formula, functional, E_coh (RPA) [eV/atom], RPA-calculated E_form [eV/atom], lab value
beta-FeB, the RPA on formation and cohesion (on r2SCAN's orbitals), 5.15, -0.242, "formation enthalpy = -17 kcal/mol, or -0.369 eV/atom (298 K)"